First-principles data

formula & symmetry & system & theory & remark & surface energy per unit area [J m⁻²] \\
\hline
(100)-oriented orthorhombic TlCsP$_2$S$_6$ surface & No. 44 & 14.2-Å-thick slab & PBE & doubtful: it includes the strain energy of another functional's geometry & 0.09 \\
(11$\bar{2}$0)-oriented trigonal CdSiCS surface & No. 156 & 8.3-Å-thick slab & PET-OMAD-S (machine-learned potential) & - & 0.49 \\
(100)-oriented tetragonal CuZrSiAs surface & No. 129 & 3.6-Å-thick slab & PBEsol & - & 1.66 \\
(010)-oriented monoclinic GeSn$_2$N$_4$ surface & No. 11 & 8.3-Å-thick slab & r2SCAN & - & 1.80 \\
(100)-oriented tetragonal SnNi$_2$Sc$_2$ surface & No. 127 & 3.6-Å-thick slab & PBE & - & 1.41 \\
Ga3Al2P4As & Imm2 & (100) surface, 5.9 Å film & SevenNet-l3i5 (machine-learned potential) & - & 0.80 \\
(11$\bar{2}$0)-oriented trigonal ordered Mg$_{0.5}$Zn$_{0.5}$O surface & No. 156 & 6.6-Å-thick slab & PBE & - & 1.09 \\
(11$\bar{2}$0)-oriented trigonal Ga$_3$NAs$_2$ surface & No. 156 & 7.4-Å-thick slab & LDA & - & 0.39 \\
(110)-oriented cubic NiMnAs surface & No. 216 & 6.0-Å-thick slab & r2SCAN & doubtful: it includes the strain energy of another functional's geometry & 1.42 \\
(110)-oriented B2 AlPd surface & - & 10.9-Å-thick slab & PBEsol & doubtful: it includes the strain energy of another functional's geometry & 1.54 \\
(010)-oriented orthorhombic Ag$_2$GeS$_3$ surface & No. 36 & 7.0-Å-thick slab & PET-MAD-S 1.6+D3(BJ) (machine-learned potential) & - & 0.40 \\
(11$\bar{2}$0)-oriented hexagonal PdBi surface & No. 194 & 4.3-Å-thick slab & PBE & - & 0.50 \\
(11$\bar{2}$0)-oriented hexagonal MoZrN$_2$ surface & No. 187 & 6.0-Å-thick slab & PET-OMat-S (machine-learned potential) & - & 1.18 \\
(110)-oriented orthorhombic AlCuTa$_2$ surface & No. 47 & 4.6-Å-thick slab & PBEsol & - & 2.20 \\
(010)-oriented orthorhombic ordered Zr$_{0.5}$Ti$_{0.5}$Si surface & No. 26 & 15.4-Å-thick slab & LDA & doubtful: it includes the strain energy of another functional's geometry & 2.65 \\
(001)-oriented monoclinic PtRuGeSi surface & No. 4 & 14.7-Å-thick slab & PBE & - & 1.07 \\